Within HSE06, TaSe₂ [Fmm2, No. 42] is found to have a calculated band gap of 0.49 eV. In experiments on TaSe2 (2H, P63/mmc), the band gap is 0 eV (a metal, no gap). Y₂Rh₅B₂Sb [P4/mbm, No. 127] was studied in r2SCAN, where its unscreened plasma energy of free electrons equals 3.62 eV, its least unscreened plasma energy over polarisations equals 1.93 eV, its lowest plasmon equals 12.84 eV, its sunlight absorbed by an opaque piece equals 47 %, its daylight through a 10 nm film equals 26 % and its width of hyperbolic range equals 0.00 eV. C₇H₉CuNO₇P₂ [P1̄, No. 2] was studied in r2SCAN+rVV10, where its bulk modulus equals 32 GPa. C₃H₉AlCl₂OSi [P2₁/c, No. 14] was studied in r2SCAN+rVV10 shifted to the HSE06 gap, where its refractive index at 589 nm (at 26° from c) equals 1.56, its refractive index at 589 nm (along b) equals 1.56 and its refractive index at 589 nm (at 10° from a) equals 1.58.